formula	system	functional	remark	result
monoclinic P21/c ZrO2 doped with 12.5% Ge on the cation sites	0 GPa, Zr28Ge4O64 quasirandom supercell, single configuration	r2SCAN+rVV10	not checked against measurements; the monoclinic phase is strongly distorted	calculated E_gap (counting any defect levels) 4.0 eV
rutile polymorph of TiO2	commensurately strained (111) thin film on SnO2, film space group Cc	DD-PBE0 on r2SCAN+rVV10 geometries	not checked against measurements	calculated E_gap 3.5 eV